At the EAM (force field) level, MoCuAl₄ (P4/mmm) (remark: doubtful: it relaxed to a cell whose proportions differ from the given one's by over 8%) shows an elastic stiffness coefficient c11 of 57.92 GPa, an elastic stiffness coefficient c12 of 113.0 GPa, an elastic stiffness coefficient c13 of 70.82 GPa, an elastic stiffness coefficient c33 of 82.75 GPa and an elastic stiffness coefficient c44 of 10.96 GPa.
According to PET-MAD-S 1.6 (machine-learned potential), Zr₄NbZn₅ (P4/mmm) (remark: doubtful: the cell is unstable against strain in DFT) has an elastic stiffness coefficient c11 of 111.1 GPa, an elastic stiffness coefficient c12 of 130.3 GPa, an elastic stiffness coefficient c13 of 111.0 GPa, an elastic stiffness coefficient c33 of 129.7 GPa and an elastic stiffness coefficient c44 of 47.94 GPa.
At the MACE-MPA-0 (machine-learned potential) level, Au3SnBi3 (R-3) shows an elastic stiffness coefficient c11 of 60.67 GPa, an elastic stiffness coefficient c12 of 61.77 GPa, an elastic stiffness coefficient c13 of 41.68 GPa, an elastic stiffness coefficient c33 of 55.27 GPa and an elastic stiffness coefficient c44 of 2.05 GPa.
At the PBEsol level, Hf₂CrSi₂ (P4/mbm) (remark: doubtful: the cell is unstable against strain in DFT) shows an elastic stiffness coefficient c11 of 181.5 GPa, an elastic stiffness coefficient c12 of 233.5 GPa, an elastic stiffness coefficient c13 of 121.5 GPa, an elastic stiffness coefficient c33 of 264.0 GPa and an elastic stiffness coefficient c44 of 151.2 GPa.